HSEsol predicts that a neutral Ga-on-Zn antisite (next to 4 Mg and 8 Pd) in MgPd4Zn2Ga (space group P4/mmm, #123) (32-site supercell) has a DOS near E_F (about ±0.4 eV) of 0.254 states/eV per atom.
HSE06 hybrid DFT predicts that LaYRh4Si4 (space group Cmmm, #65) has a DOS near E_F (about ±0.4 eV) of 0.324 states/eV per atom.
HSE06 hybrid DFT gives SnAs (10-10) (space group P63/mmc, #194) (6.9 Å thin film) (remark: doubtful) a DOS near E_F (about ±0.2 eV) of 0.338 states/eV per atom.
DD-RSH-CAM gives Cu substituting for Mg (site 1 of 2) in Mg2Cd3S5 (space group R3m) (1 in 8) (remark: doubtful) a calculated maximum gap around the Fermi energy of 3.364 eV.
r2SCAN meta-GGA gives ordered In0.75Al0.25P0.5As0.5 (space group Fmm2, #42) a bulk modulus K of 68 GPa.
HSE06 hybrid DFT predicts that Ca2ScPd3 (110) (space group P4/mmm, #123) (9.5 Å thin film) has a DOS near E_F (about ±0.2 eV) of 0.371 states/eV per atom.
r2SCAN meta-GGA predicts that BaCaPt (101) (space group P4/nmm, #129) (12.2 Å thin film) has a mean NN distance of 3.026 Å, a slab thickness d between the centres of the outermost atoms of 11.85 Å and a shortest interatomic distance d_min of 2.704 Å.
HSE06 hybrid DFT gives Cd3ZnSe3Te (space group Cm) an atomic volume of 29.0 Å³ per atom.
DFT (PBEsol) gives the (11-20) surface of Ir3Ni (space group P-6m2) (8.1 Å film) a DOS near E_F (about ±0.2 eV) of 1.369 states/eV per atom.
SevenNet-0 (machine-learned potential) gives Pd substituting for Cu in ZrCuGe2 (space group P4/nmm) (1 in 8) a substitution energy of -0.77 eV.
HSE06+D3(BJ) predicts that a neutral Se vacancy in NbSiSe (space group P4/nmm) (48-atom cell, from the pure elements) (remark: doubtful: it includes the strain energy of another functional's geometry) has an E_form of 3.69 eV.
PBEsol+DMFT gives a neutral Rb vacancy in Rb2CrH5 (space group P4/mmm, #123) (32-site supercell) (remark: not the ground state) a largest long-lived d-shell local moment in the paramagnetic state of 3.209 Bohr magnetons and a largest instantaneous d-shell moment m_inst of 3.403 Bohr magnetons.